{"formula": "SnPtS2Se2", "sg": "P2/m", "xc": "PBE+D3(BJ)", "⟨dNN⟩ (Sn site, 6-fold coordination) [angstrom]": 2.629}
{"formula": "FePtK3O4", "sg": "Cmcm, No. 63", "xc": "PBE+U", "heat of formation [eV/atom]": -1.4}
{"formula": "MoMnCa2Sb4", "sg": "P-4m2, No. 115", "case": "at 6 GPa", "xc": "DFT-PBE", "remark": "doubtful", "DOS near EF (about ±0.2 eV) [states/eV per atom]": 0.530, "DOS spin polarization near EF [%]": -2.76, "highest spin magnetic moment among all atomic sites [μ_B]": 3.202}
{"formula": "AlScLa2O6", "sg": "P-6m2, No. 187", "xc": "MACE-MPA-0 (machine-learned potential)", "remark": "without LO-TO splitting", "highest Γ-point phonon frequency [cm^-1]": 819}
{"formula": "B2AlN3", "sg": "Imm2", "xc": "HSE06@PBE", "calculated E_gap [eV]": 4.4}
{"formula": "AlIn2ScO6", "sg": "R3, No. 146", "xc": "DFT-PBE", "calculated minimum direct energy gap [eV]": 3.037}
{"formula": "MnFePt6", "sg": "I4/mmm", "xc": "MACE-MPA-0 (machine-learned potential)", "bulk modulus B [GPa]": 244}
{"formula": "AlGaAsSb", "sg": "P3m1, No. 156", "xc": "PET-MAD-S 1.6 (machine-learned potential)", "polycrystalline shear modulus in the Voigt-Reuss-Hill approximation [GPa]": 33.98, "E_VRH [GPa]": 85.63, "elastic tensor component C11 [GPa]": 108.7, "elastic tensor component C12 [GPa]": 41.23, "elastic tensor component C13 [GPa]": 26.26, "elastic tensor component C33 [GPa]": 130.6}
{"formula": "Cs2AgYF6", "sg": "Fm-3m", "xc": "DFT (LDA)", "conduction-band effective mass [m_e]": 0.47}
{"formula": "AlGaCu2O4", "sg": "P-3m1, No. 164", "case": "uniaxial [11-20] strain of +1%, laterally clamped", "xc": "PBE0", "calculated minimum direct energy gap [eV]": 4.648}
{"formula": "Sn4SSeTe2", "sg": "P2/m", "xc": "PET-OMat-S (machine-learned potential)", "remark": "without LO-TO splitting", "highest Γ-point phonon frequency [cm^-1]": 142}
{"formula": "KYO2", "sg": "R-3m", "xc": "DFT-PBE", "remark": "without LO-TO splitting", "highest Γ-point phonon frequency [cm^-1]": 459}